DFT results

Within DFT (r2SCAN), the MgAu2Ga(0001) surface [P63/mmc, hexagonal] (top layer Au, then Ga) is found to have a work function of 4.24 eV.
Within DFT (r2SCAN), the (100) surface of Zr3TiO [Pm-3m] (ending in Zr2O over ZrTi) is found to have a work function of 2.88 eV.
the YMg5Rh(010) surface [Cmcm, orthorhombic] (top layer 2 Mg, then 2 Mg and Y) was studied in DFT (r2SCAN), where its work function equals 3.49 eV.
the V5Si3(0001) surface [P63/mcm, hexagonal] (top layer a half-occupied layer of V, then V3Si3) was studied in DFT (r2SCAN), where its work function equals 3.68 eV.
the Pt8Al21(101) surface [I41/a, tetragonal] (top layer Al, then PtAl3, Pt, Al, PtAl and 4 Al) was studied in DFT (r2SCAN), where its work function equals 4.37 eV.
Within DFT (r2SCAN), the Tm2Cu2In(100) surface [P4/mbm, tetragonal] (top layer Tm, then Cu) is found to have a work function of 3.28 eV.
The (10-10) surface of Ba2Zn2Bi2O [P63/mmc] (ending in Ba (out of 4 Ba) over Zn2O (out of Zn2Bi2O), 2 Bi (out of Zn2Bi2O), 3 Ba (out of 4 Ba) and Zn2Bi2O) was studied in r2SCAN+rVV10, where its work function equals 2.20 eV.
Within DFT (r2SCAN), the (001) surface of BaPd2SbP [I4/mmm] (ending in half a plane of Ba over Sb) is found to have a work function of 2.09 eV.
The (111) surface of MnPtSb [F-43m] (ending in Sb over Pt) was studied in DFT (r2SCAN), where its work function equals 4.76 eV.
Within r2SCAN+rVV10, the In4Sb3Se(110) surface [I-42m, tetragonal] (top layer In2Sb2, then In2SbSe) is found to have a work function of 4.09 eV.
Within DFT (r2SCAN), the (0001) surface of SrAl2Si2 [P-3m1] (ending in Al over Si) is found to have a work function of 4.44 eV.
Within DFT (r2SCAN), the (010) surface of TaO2 [Pbca] (ending in O over Ta) is found to have a work function of 4.34 eV.
the SrPtCuGa2(103) surface [P4/nmm, tetragonal] (top layer CuGa, then Pt) was studied in DFT (r2SCAN), where its work function equals 3.67 eV.
Within DFT (r2SCAN), the Cr8P5(011) surface [Amm2, orthorhombic] (top layer CrP, then P) is found to have a work function of 4.53 eV.
the η-carbide Mo4Co2C(110) surface (top layer Mo3Co2C, then Co) was studied in DFT (r2SCAN), where its work function equals 4.20 eV.
Within DFT (r2SCAN), the (100) surface of CuMnTeO6 [P42nm] (ending in 3 O over CuMnTe) is found to have a work function of 7.11 eV.
the DyZn5(10-10) surface [P6/mmm, hexagonal] (top layer a half-occupied layer of Zn, then DyZn) was studied in DFT (r2SCAN), where its work function equals 4.08 eV.
the C15 LuRh2(111) surface (top layer a half-occupied layer of Lu, then Rh) was studied in DFT (r2SCAN), where its work function equals 3.70 eV.
Within DFT (r2SCAN), the half-Heusler MnIrSb(100) surface (top layer Ir, then MnSb) is found to have a work function of 4.54 eV.
the SrGaAl(10-11) surface [P-6m2, hexagonal] (top layer Ga, then Sr) was studied in DFT (r2SCAN), where its work function equals 3.42 eV.
Within DFT (r2SCAN), the (001) surface of MnCoGe [Pnma] (ending in Mn over Ge) is found to have a work function of 4.17 eV.
the Zr4ON(110) surface [I41md, tetragonal] (top layer 2 Zr, then ON) was studied in DFT (r2SCAN), where its work function equals 3.43 eV.
the 1T-VS2(10-12) surface [P-3m1, trigonal] (top layer S, then V) was studied in r2SCAN+rVV10, where its work function equals 6.04 eV.
Within DFT (r2SCAN), the Mo3N2(0001) surface [R-3m, rhombohedral] (top layer N, then Mo) is found to have a work function of 6.12 eV.
Within DFT (r2SCAN), the Ag3SeF2(001) surface [Immm, orthorhombic] (top layer a half-occupied layer of AgSe, then AgF) is found to have a work function of 5.84 eV.
the Sc4AsS2(001) surface [Cmcm, orthorhombic] (top layer Sc, then S, Sc and S) was studied in DFT (r2SCAN), where its work function equals 3.07 eV.
Within DFT (r2SCAN), the (101) surface of La2Sc2Sn2O [I4/mmm] (ending in half a plane of ScO over La) is found to have a work function of 2.53 eV.
Within DFT (r2SCAN), the Co2ZnGa(001) surface [I4/mmm, tetragonal] (top layer 2 Co, then ZnGa) is found to have a work function of 4.56 eV.
Within DFT (r2SCAN), the Mg4CuGa(101) surface [I422, tetragonal] (top layer Mg, then Ga) is found to have a work function of 3.80 eV.
the Sc3MgRu2(001) surface [P4/mmm, tetragonal] (top layer Mg, then Sc) was studied in DFT (r2SCAN), where its work function equals 3.28 eV.
Within DFT (r2SCAN), the CaCuRhO4(110) surface [Imma, orthorhombic] (top layer Ca, then 2 O) is found to have a work function of 2.44 eV.
the YCo3P2(010) surface [Pmmn, orthorhombic] (top layer a half-occupied layer of Co, then YCo3P2) was studied in DFT (r2SCAN), where its work function equals 4.03 eV.